Simulation summary

[r2SCAN+rVV10] (211)-oriented anti-Th3P4-type La4Sb3 surface, terminated by a half-occupied layer of La over La and Sb: work function = 2.64 eV
[r2SCAN+U] CoGeO3 in C2/c, (001) surface, ending in O over O, O and Ge: surface energy = 1.31 J/m2
[r2SCAN+rVV10 with HSE06 band edges] Cd3TeS2 in #43, sulfur on the cadmium site, site 16b at 0.02 0.08 0.51 (remark: further charges may be stable): number of unpaired spins in charge state +2 = 0.00, number of unpaired spins in charge state +1 = 1, number of unpaired spins in charge state 0 = 0.00, number of unpaired spins in charge state -1 = 1, number of unpaired spins in charge state -2 = 0.00
[HSE06] Bi4Ti3O12 in Pc, N on O's site, site 2a at 0.36 0.48 1.0: charge-state transition level (2+/3+) referenced to the VBM = 0.85 eV, charge-state transition level (2+/3+) under the CBM = 2.99 eV